Computed values

LAK predicts that orthorhombic B4Co5IrSc2 (Cmmm) (remark: doubtful: it includes the strain energy of another functional's geometry) has an enthalpy of formation of -0.33 eV/atom.

r²SCAN predicts that orthorhombic ordered AlP0.25As0.75 (Pmm2) has an enthalpy of formation of -0.66 eV/atom.

LDA gives ZnHg4SSeTe3 (Cm) (remark: doubtful: it includes the strain energy of another functional's geometry) an enthalpy of formation of -0.24 eV/atom.

PET-OMat-S (machine-learned potential) gives monoclinic BeCd4MgS2Se4 (Cm) an enthalpy of formation of -0.74 eV/atom.

r²SCAN predicts that triclinic Br2Cs2I4InSc (P-1) has an enthalpy of formation of -1.68 eV/atom.

MS2 predicts that hexagonal Br2ITl (P6_3/mmc) (remark: doubtful: it includes the strain energy of another functional's geometry) has an enthalpy of formation of -0.52 eV/atom.

PBEsol gives Ag2Fe2SeTe3 (C2) (remark: not the ground state) an enthalpy of formation of 0.13 eV/atom.

PBEsol gives CaLa2Se4 (Fd-3m) an enthalpy of formation of -1.89 eV/atom.

PBEsol gives trigonal PdPtTe4 (P-3m1) an enthalpy of formation of -0.39 eV/atom.

PBEsol gives hexagonal AlKSi (P-6m2) an enthalpy of formation of -0.01 eV/atom.

PBEsol predicts that trigonal Hf6O (P-31m) has an enthalpy of formation of -0.82 eV/atom.

SOGGA gives Ni2ZrGe2 (I4/mmm) (remark: doubtful: it includes the strain energy of another functional's geometry) an enthalpy of formation of -0.67 eV/atom.

r²SCAN gives monoclinic ordered Al0.5In0.5NbO4 (P2) an enthalpy of formation of -2.76 eV/atom.

r2SCAN+D3(BJ) predicts that tetragonal Br2CdCl2Cs2 (I4/mmm) has an enthalpy of formation of -1.93 eV/atom.

r²SCAN gives tetragonal As3Ca4Cs (P4/mmm) an enthalpy of formation of -1.13 eV/atom.

PBEsol gives orthorhombic InMnSn (Pmmm) an enthalpy of formation of 0.12 eV/atom.

revTPSS predicts that rhombohedral ordered GeS0.25Se0.25Te0.5 (R3m) (remark: doubtful: it includes the strain energy of another functional's geometry) has an enthalpy of formation of -0.16 eV/atom.

LDA gives trigonal Ba3Hf2O9Pb (P-3m1) (remark: doubtful: it includes the strain energy of another functional's geometry) an enthalpy of formation of -3.25 eV/atom.

MACE-MPA-0 (machine-learned potential) predicts that monoclinic Hf2Na2O5 (C2/m) has an enthalpy of formation of -2.95 eV/atom.

SOGGA gives tetragonal AlNbTa (I4mm) an enthalpy of formation of -0.13 eV/atom.

r²SCAN gives triclinic C2O2RbS4Sc (P-1) an enthalpy of formation of -1.15 eV/atom.

PBEsol predicts that Nb5Zn (P-62m) has an enthalpy of formation of 0.22 eV/atom.

r²SCAN gives tetragonal O4SnZn2 (I-42m) an enthalpy of formation of -1.54 eV/atom.

rev-vdW-DF2 gives monoclinic ordered SnPtS2Te1.5Se0.5 (Cm) (remark: doubtful: it includes the strain energy of another functional's geometry) an enthalpy of formation of -0.34 eV/atom.